Computed values

With PBEsol, we obtain for ZrNb (space group Fd-3m) an electronic density of states near the Fermi level (within about 0.2 eV) of 1.705 states/eV per atom and a mean magnitude of the group velocity on the Fermi surface of 4.202 10⁵ m/s.
With r2SCAN, we obtain for TiRh₃ (space group P6₃/mmc) an a-axis length of 5.462 Å, a lattice parameter c of 4.331 Å, a calculated density of 10.58 g/cm^3 and a mean nearest-neighbour distance of 2.678 Å. In experiments on TiRh3 (Pm-3m), the density is 10.51 g/cm³.
With PET-OMat-S (machine-learned potential), we obtain for ZnCd₅S₄Se₂ (space group Cm) (remark: without LO-TO splitting) a highest optical phonon frequency at Γ of 280 cm-1.
Calculations on LaCu2Sn3 (space group P6/mmm) with PBEsol yield a ΔHf of -0.24 eV atom⁻¹.